Computed values

According to HSE06 ΔSCF on r2SCAN geometries, a F interstitial in silicon-I (charge +1, atom: Si with 1 F at 1.75 Å and 3 Si at 2.33 Å, 1.7 Å from the defect) (remark: such values missed their lab check; one k-point can split like atoms by about 0.3 eV; the frozen core may make Si's shifts 10 to 20% too large) has a core-level Si 2p binding-energy shift (relative to the perfect crystal) of 1.66 eV.

At the HSE06 ΔSCF level, a Si atom (bonded to 1 O at 1.67 Å and 3 Si at 2.36 to 2.57 Å; 1.4 Å from the defect's centre; 0.6 Å into the Si from the interface) at an O vacancy (charge 0; 0.5 Å into the amorphous SiO2 from the interface) in a stack of Si(001) with an overlayer of SiO₂ (remark: atoms' shifts narrowly missed their lab check; one small model of the interface; the frozen core made Si's shifts 12% too large in test molecules) shows a core-level Si 2p binding-energy shift (relative to the same atom without the defect) of -0.50 eV.

At the r2SCAN ΔSCF on HSE06 geometries level, a Si atom (bonded to 4 C at 1.84 to 1.98 Å; 0.8 Å into the 4H-SiC from the interface at the Si face (0001) of 4H-SiC) in a stack of 4H-SiC substrate with its polar faces covered by nitrided SiO₂ (remark: atoms' shifts narrowly missed their lab check; one small model of the interface; the frozen core made Si's shifts 12% too large in test molecules) shows a core-level Si 2p binding-energy shift (relative to the mean line inside the 4H-SiC) of 0.02 eV.

According to r2SCAN ΔSCF on HSE06 geometries, a Si atom (bonded to 3 O at 1.60 to 1.66 Å and 1 N at 1.77 Å; 0.5 Å into the amorphous Si3N4 from the interface) in a stack of SiO₂ with an underlying Si₃N₄ layer (remark: atoms' shifts narrowly missed their lab check; one small model of the interface; the frozen core made Si's shifts 12% too large in test molecules) has a core-level Si 2p binding-energy shift (relative to the mean line inside the amorphous Si3N4) of 1.62 eV.

According to HSE06 ΔSCF, a Si atom (bonded to 3 Si at 2.43 to 2.50 Å; 2.5 Å from the defect's centre; 2.0 Å into the Si from the interface) at a Si vacancy with added 2 H (charge -1; spin moment 1 μB; 4.3 Å into the Si from the interface) in a stack of Si(001) with an overlayer of Si₃N₄ (remark: atoms' shifts narrowly missed their lab check; one small model of the interface; the mean of any spin-split line; includes a move of the unpaired electrons, which photoemission may not show; the frozen core made Si's shifts 12% too large in test molecules) has a core-level Si 2p binding-energy shift (relative to the same atom without the defect) of -1.16 eV.

According to r2SCAN ΔSCF, a Si atom (bonded to 4 O at 1.61 to 1.65 Å; 3.6 Å into the amorphous SiO2 from the electrode's outer plane) in a stack of amorphous SiO2 between TiN(001) electrodes with 1.7 more O per nm² (remark: atoms' shifts narrowly missed their lab check; one small model of the interface; the shift's zero is unsure by a few tenths of an eV; the frozen core made Si's shifts 12% too large in test molecules) has a core-level Si 2p binding-energy shift (relative to the mean line 3 to 5.5 Å from the metal in the amorphous SiO2) of -0.49 eV.

At the r2SCAN ΔSCF level, S on Si's site in zinc-blende SiGe (F-43m) (an ordered alloy, charge +2, atom: Si with 4 Ge at 2.39 to 2.42 Å, 4.0 Å from the defect) (remark: such values missed their lab check; one k-point can split like atoms by about 0.3 eV; the frozen core may make Si's shifts 10 to 20% too large) shows a core-level Si 2p binding-energy shift (relative to the perfect crystal) of 0.55 eV, an initial-state part of the Si 2p shift (relative to the perfect crystal) of 0.55 eV and a final-state (screening) part of the Si 2p shift (relative to the perfect crystal) of 0.00 eV.

At the HSE06 ΔSCF level, a Si atom (bonded to 1 H at 1.47 Å and 3 Si at 2.27 to 2.31 Å; 1.0 Å into the Si from the Si/SiO2 interface at the channel's upper face) in a stack of HfO2/nitrided SiO2 on Si(001) (remark: atoms' shifts narrowly missed their lab check; one small model of the interface; the frozen core made Si's shifts 12% too large in test molecules) shows a core-level Si 2p binding-energy shift (relative to the mean line inside the Si) of -0.30 eV.